| Crystal | Symmetry | Method | Remark | net spin moment [Bohr magnetons per atom] |
|---|---|---|---|---|
| Ta2CN | I41/amd | r2SCAN | - | 0.0 |
| InAsS$_4$ | I-4 | r²SCAN+rVV10 | - | 0.0 |
| Ge3SiO | P3 | r2SCAN | - | 0.0 |
| OsSn$_5$Hf$_{18}$O$_{48}$ | C2 | r2SCAN | the magnetic order is undecided | 0.0 |
| ZnCa$_8$Ba$_7$O$_{16}$ | Pm | r²SCAN0 | - | 0.0 |
| BaMg2N2 | P-3m1 | r²SCAN+rVV10 | - | 0.0 |
| TiGe$_2$O$_6$ | C2 | r2SCAN | - | 0.0 |
| PbBiTe4 | P-3m1 | r²SCAN+rVV10 | - | 0.0 |
| HfLaAsS₂ | Pnma | r²SCAN+rVV10 | - | 0.0 |
| ZnIn2TiN4 | Pmn21 | HSE06 | - | 0.0 |
| Nb$_4$Zr$_5$In$_5$N$_6$ | P3m1 | r2SCAN | - | 0.0 |
| MgO2 | Pa-3 | r²SCAN+rVV10 | - | 0.0 |
| HfTa2C2 | P-3m1 | r2SCAN | - | 0.0 |
| Ir$_8$Li$_3$Ge$_5$ | Pm-3m | PBEsol | - | 0.0 |
| lanthanum tritelluride | Cmcm | r²SCAN+rVV10 | - | 0.0 |
| Sr$_8$ON$_4$ | F-43m | r²SCAN+rVV10 | - | 0.0 |
| MgBaSi | P4/nmm | PBEsol | - | 0.0 |
| Cu$_3$Ac$_2$Sr$_4$Ba$_6$O$_6$N$_6$ | Immm | r2SCAN | the magnetic order is undecided | 0.0 |
| MgCa$_3$Li$_6$P$_2$N$_8$ | P1 | r2SCAN | - | 0.0 |
| Sc2SiTe | R-3m | PBEsol | - | 0.0 |
| Zn2ZrTi3O10 | Pbcm | r2SCAN | - | 0.0 |
| Zr$_4$SiN$_2$ | Cmcm | r2SCAN | - | 0.0 |
| Co$_4$Cu$_3$CsGe$_2$O$_{12}$ | Amm2 | r²SCAN+U | - | 0.0 |
| 2H-molybdenum(IV) selenide | - | r²SCAN+rVV10 | - | 0.0 |